Calculated properties

| compound | symmetry | system | functional | frequency of the lowest Γ-point optical mode (negative values denote imaginary frequencies) [1/cm] |
|---|---|---|---|---|
| Ag2Cu3Zn | P4/mmm | - | hybrid DFT (HSE06) | 72.99 |
| TiNb2WN4 | P3m1 | - | PET-OMAD-S (machine-learned potential) | 104.5 |
| VP$_4$ | C2/c | biaxially strained by -1.6% in the (100) plane | DFT (PBEsol) | 152.3 |
| RbScO$_2$ | P6$_3$/mmc | at 3 GPa | DFT (r2SCAN) | 74.30 |
| MgCdZnSe3 | P3m1 | - | hybrid DFT (HSE06) | 41.28 |
| Cs2K2Mg4Bi3Sb | I4mm | - | hybrid DFT (HSE06) | 50.91 |
| TiCuB | Cmcm | biaxially strained by -2.25% in the (001) plane | DFT (PBEsol) | 194.8 |
| LaYAl$_2$ | P4/mmm | - | hybrid DFT (HSE06) | 95.85 |
| MoSiGe | P3$_2$12 | biaxially strained by +0.75% in the (0001) plane | DFT (r2SCAN) | 152.1 |
| LuIn3GaN5 | R3m | - | DFT (PBEsol) | 44.78 |
| CsF$_2$ | I4/mmm | +5.4% shear, axes [110] and [001] | hybrid DFT (HSE06) | 105.0 |
| Rb$_2$SnZn$_2$Te$_4$ | C2/m | - | PET-OMAD-S (machine-learned potential) | 38.53 |